DFT results

## diamond cubic Si [Fd-3m], As on Si's site next to B on Si's site, charge 0, C3v symmetry, local vibrational mode: the highest of 2, 2-fold degenerate
r²SCAN results
harmonic vibrational wavenumber: 620 cm⁻¹
harmonic wavenumber for a supercell of 64 lattice sites with single-k-point sampling: 621 cm⁻¹
harmonic LVM frequency for ¹⁰B instead of ¹¹B at the defect B site: 645 cm⁻¹

## NH2/NH-terminated β-Si3N4(0001) (6.0 NH2 nm⁻², 6.0 NH nm⁻²), band of the scissor of NH2 bonded to Si (3 modes per cell) at the reacting site before the step N-H* + Si(nPr)Cl3 → N-Si(nPr)Cl2* + HCl, cell area 1.5 nm²
rev-vdW-DF2 results
remark: such values missed their lab check in r2SCAN+rVV10
harmonic band position averaged over modes with intensities as weights: 1480 cm⁻¹

## Si0.5Ge0.5(100)-(2×1) with the single dangling bond of every dimer atom passivated by H, band of the Ge-H stretch of GeH bonded to Ge and two Si (one mode per cell) at the reacting site after the step Si-H* + HfCl4 → Si-HfCl3* + HCl, cell area 1.2 nm²
r²SCAN+rVV10 results
remark: one random arrangement of the alloy; the product may have lower forms
ω_harm: 2086 cm⁻¹
Morse-estimated fundamental ν01: 2007 cm⁻¹
harmonic band position after H → D exchange: 1485 cm⁻¹

## amorphous SiO2 with a surface OH density of 4.1 nm⁻², band of the Mo-Cl stretch of Cl bonded to Mo (mixed with the skeletal bend at Si bonded to four O; skeletal bend at Mo bonded to four Cl and two O; 2 modes per cell) at the reacting site before the step O-H* + O-MoCl4* → (O)2MoCl3* + HCl (earlier: MoCl5 binds at O-H and loses Cl as HCl), cell area 1.5 nm²
rev-vdW-DF2 results
remark: such values missed their lab check in r2SCAN+rVV10; one small patch, and a learned potential made the glass; less sure, as it couples to atoms that were held
harmonic band position averaged over modes with intensities as weights: 414 cm⁻¹

## diamond-cubic Ge [Fd-3m], interstitial H, at the measured lattice, charge +1, D3d symmetry, local vibrational mode: the highest of 2, an asymmetric Ge-H-Ge stretch
RPBE results
remark: rough, as the stretch pulls hard on its neighbours
harmonic wavenumber for a supercell of 64 lattice sites with single-k-point sampling: 1876 cm⁻¹

## hydroxylated monoclinic HfO2(-111) with terminal and bridging OH densities of 2.3 and 2.3 nm⁻² respectively, band of the O-H stretch of hydrogen-bonded OH bonded to two Hf (one mode per cell) at the reacting site before the step Mo(CO)6 → Mo(CO)5* + CO, cell area 1.3 nm²
r²SCAN+rVV10 results
remark: such values missed their lab check in r2SCAN+rVV10
ω_harm: 3112 cm⁻¹
harmonic band position after H → D exchange: 2270 cm⁻¹

## hexagonal La2O3 [P-3m1], interstitial H next to interstitial H, charge +2, at a 4-fold site of O, C1 but nearly Cs symmetry, local vibrational mode: the 3rd highest of 6, a bend or wag of H across its bond to O
r²SCAN results
harmonic vibrational wavenumber: 1198 cm⁻¹
harmonic vibrational frequency of the doubly deuterated defect (both H → D): 855 cm⁻¹

## hydroxylated α-Al2O3(0001) with a bridging OH density of 15.3 nm⁻², band of the Al-O stretch of OH bonded to two Al (mixed with the bend of OH bonded to two Al; 2 modes per cell) at the reacting site after the step O-H* + O-MoF5* → (O)2MoF4* + HF (earlier: MoF6 binds at O-H and loses F as HF), cell area 1.4 nm²
r²SCAN+rVV10 results
remark: such values missed their lab check in r2SCAN+rVV10; the product may have lower forms; less sure, as it couples to atoms that were held
harmonic band position averaged over modes with intensities as weights: 705 cm⁻¹